Calculated properties

the reaction H2* + F* → HF* + H* on Mo(110) precovered with 10.7 F per nm², 1.12 nm² cell by harmonic transition-state theory on RPBE//rev-vdW-DF2 (remark: an adsorbed state may be short-lived; the layer has a lower arrangement that the search missed) => log10 kb (s⁻¹ per site, unit coverages) at 300 °C 6.9